Ir3Pb2Se2 (R-3m)
functional: MACE-MPA-0 (machine-learned potential)
remark: doubtful: it relaxed to a cell whose proportions differ from the given one's by over 8%
minimum optical phonon frequency ω_min at the Γ point (imaginary modes negative): -51.84 cm-1

CoPdNi2Si8 (Cm)
functional: PET-OMat-S (machine-learned potential)
minimum optical phonon frequency ω_min at the Γ point (imaginary modes negative): 80.53 cm-1

L12 LuGa3
functional: DFT (r2SCAN)
minimum optical phonon frequency ω_min at the Γ point (imaginary modes negative): 95.59 cm-1

ScGe2NbO8 (I-4)
functional: MACE-MPA-0 (machine-learned potential)
minimum optical phonon frequency ω_min at the Γ point (imaginary modes negative): 139.9 cm-1

TiSiO4 (P2_1)
functional: MACE-MPA-0 (machine-learned potential)
minimum optical phonon frequency ω_min at the Γ point (imaginary modes negative): 61.17 cm-1

InAl2Sb3 (P3m1), +1.5% uniaxial strain along [1-100], other dimensions held
functional: DFT (PBE)
minimum optical phonon frequency ω_min at the Γ point (imaginary modes negative): 37.04 cm-1

TiHfCN (P4/mmm)
functional: PET-OMAD-S (machine-learned potential)
minimum optical phonon frequency ω_min at the Γ point (imaginary modes negative): 219.8 cm-1

Cd6SeS2Te3 (P31m)
functional: PBE+D3(BJ)
minimum optical phonon frequency ω_min at the Γ point (imaginary modes negative): 22.53 cm-1

Cd2SeTe (P-4m2), -1.6% biaxial strain in the (001) plane
functional: bond-order (force field)
minimum optical phonon frequency ω_min at the Γ point (imaginary modes negative): 78.51 cm-1

Cu2InGaO4 (P-3m1), +2.4% biaxial strain in the (0001) plane
functional: MACE-MPA-0 (machine-learned potential)
minimum optical phonon frequency ω_min at the Γ point (imaginary modes negative): 37.01 cm-1

2H-WSe2, +1% biaxial strain in the (0001) plane
functional: PET-OMat-S+D3(BJ) (machine-learned potential)
minimum optical phonon frequency ω_min at the Γ point (imaginary modes negative): 22.00 cm-1

PbHgSeTe (R3m)
functional: PET-OMat-S (machine-learned potential)
minimum optical phonon frequency ω_min at the Γ point (imaginary modes negative): 34.12 cm-1

TaZr2GeO8 (P-4m2)
functional: MACE-MPA-0 (machine-learned potential)
minimum optical phonon frequency ω_min at the Γ point (imaginary modes negative): -108.2 cm-1

wurtzite ZnO, +2.4% uniaxial strain along [0001]
functional: DFT (LDA)
minimum optical phonon frequency ω_min at the Γ point (imaginary modes negative): 89.66 cm-1

Ga2BAs3 (Imm2)
functional: DFT (LDA)
minimum optical phonon frequency ω_min at the Γ point (imaginary modes negative): 80.07 cm-1

TiTaAl6 (P4/mmm)
functional: PET-OMat-S (machine-learned potential)
minimum optical phonon frequency ω_min at the Γ point (imaginary modes negative): 130.1 cm-1